Task: estimate the r²SCAN result for N in an interstitial position in baddeleyite-type hafnium dioxide (M_tot = 0 μ_B at q = +3, M_tot = 1 μ_B at q = +2) (remark: a lower electronic state was found; the host also self-traps holes; such energies were too low in their lab check).
Answer: Franck-Condon photoionization energy for hole release from charge +3 1.44 eV